DFT results

We ran PBEsol on a Zr substitutional on Sc in Sc2RuBi (space group P4/mmm, tetragonal) (1 out of 16) and found that its energy of substitution is 0.37 eV.
When a 2D form of SnSSe (space group P63mc, hexagonal) (1L) is calculated with rev-vdW-DF2, the hole effective mass m_h* harmonically averaged over directions is 0.350 mₑ.
We ran HSE06 on a Li substitutional on Al (site 2 of 2) in rhombohedral Al4C3 (1 out of 16) (remark: doubtful: the moment doesn't fit the electron count, so bands are partly filled on this k-mesh) and found that its calculated widest gap in the density of states around E_F is 2.096 eV, its calculated energy gap between occupied and unoccupied states is 0.000 eV, its total magnetization of the cell is 0.750 μ_B and its largest local magnetic moment (spin contribution) is 0.246 μ_B. Experiment gives undoped Al4C3 (R-3m) a band gap of 3.0 eV (approximate value).
When Mo substituting for Mn in MnFePtNi5 (space group Pmmm) (1 in 4) is calculated with r²SCAN, the energy of substitution is 1.28 eV.
When the ordered Sc0.5Ga0.5N(0 1 0) surface (space group C2/m, monoclinic) (4.6 Å thick film) is calculated with HSE06 (remark: doubtful: the cell's symmetry or starting geometry may have kept it from a lower structure), the calculated band gap E_g is 0.41 eV.
When Ge7SbSi16 (space group C2/m, monoclinic) (short dopant–dopant distance) is calculated with r2SCAN+SOC (remark: doubtful: it includes the strain energy of another functional's geometry), the E_int of the pair (< 0 for attraction) is 0.229 eV.
When SrZrPdTe3 (space group P21/m, monoclinic) is calculated with PBEsol, the heat of formation is -1.09 eV/atom.
We ran PBEsol on a Re substitutional on W in WCrMn4 (space group F-43m, cubic) (1 out of 4) and found that its lattice parameter along the a axis is 6.494 angstrom, its average nearest-neighbor distance at the 16-coordinate dopant site is 2.708 angstrom and its change in average atomic volume is -0.512 %.